compound	system	functional	remark	net Bader charge of the gallium atom in the ground state [e]	Bader charge of Ga with the core hole (hole charge included) [e]
hydroxylated β-Ga2O3(010) at a terminal OH coverage of 5.8 nm⁻² and a bridging OH coverage of 5.8 nm⁻²	surface Ga atom (bonded to 5 O, and to N of the adsorbate; 1.7 Å below the adsorbate-free surface's top heavy atom) beside the adsorbed product of the step O-H* + Ti(NMe2)4 → O-Ti(NMe2)3* + HNMe2, coverage 0.73 per nm²	r²SCAN on r²SCAN+rVV10 geometries	the product may have lower forms	1.93	2.29